DFT results

1. cubic ZnS (F-43m) doped with In on 1.56% of the Zn sites (4.0×10²⁰ cm⁻³), neutral dopants in a periodic supercell, undoped r2SCAN lattice parameters, without SOC: TASK on r2SCAN geometries (remark: not checked against measurements) atom-projected weight of In at the conduction band edge EC 18 %, energy of the minority-spin conduction band edge relative to the majority-spin edge -0.297 eV